Calculated properties

[DFT (r2SCAN)] Sn atom occupying an W site in amorphous W4N, mean over sites (remark: not checked against measurements; a learned potential made the glass; only 1 site gave a value; sites were chosen for an easy hop of the host's atom): vacancy exchange barrier with a neighboring W vacancy = 0.50 eV, Ea(vacancy hop) − Ea(W self-hop), from barrier difference minus vacancy binding = -1.65 eV
[DFT (r2SCAN)] InGaZnO4 (amorphous, quench rate = 270 K/ps), O atom (bonded to 3 Ga at 1.83 to 1.89 Å), defect-free, quenched sample 5 (remark: such values missed their lab check; a learned potential made the glass): ¹⁷O quadrupole coupling C_Q (eQV_zz/h) = 5.49 MHz, η (EFG) = 0.52